Computed values

amorphous InGaZnO4 of low density (5.24 g/cm³), Zn atom (bonded to 4 O; 3.20 Å from the defect) at an O vacancy (charge +2; the missing O was bonded to 1 In, 1 Ga and 1 Zn; nearest metals In at 2.2 Å, Zn at 2.7 Å, Ga at 2.8 Å, Zn at 3.0 Å and Zn at 3.2 Å) by HSE06 on r2SCAN geometries (remark: such values missed their lab check; a learned potential made the glass) → ⁶⁷Zn quadrupole coupling constant (C_Q) 21.6 MHz